First-principles data

Compound & Symmetry & Functional & Remark & Magnetic moment [μB/atom] \\
\hline
Hf1 O4 Zn2 & C2/m & DFT-r2SCAN & - & 0.00 \\
In1 Zr8 & Cmcm & r²SCAN+rVV10 & - & 0.00 \\
Ga2 Mg1 N4 Sn1 & I-42m & r²SCAN+rVV10 & - & 0.00 \\
Ag1 P1 Pd5 & P4/mmm & DFT-r2SCAN & - & 0.00 \\
Hg11Cd12FeO24 & C2/m & DFT-r2SCAN & the magnetic order is undecided & 0.08 \\
B1 Be8 Sb15 Si8 & C2 & DFT-PBEsol & - & 0.00 \\
Bi2 La1 Li3 & P-3m1 & DFT-r2SCAN & - & 0.00 \\
Bi4 K5 & C2/m & r²SCAN+rVV10 & - & 0.00 \\
Fe9 Ta2 Tm1 & R-3m & DFT-r2SCAN & 4f moments left out & 1.53 \\
O5 Pb3 Ti1 & P2_1 & r²SCAN+rVV10 & - & 0.00 \\
Mn1 O3 Sm1 & Pnma & DFT-r2SCAN & 4f moments left out & 0.00 \\
Ba4 O1 Sb2 & I4mm & DFT-HSE06 & - & 0.00 \\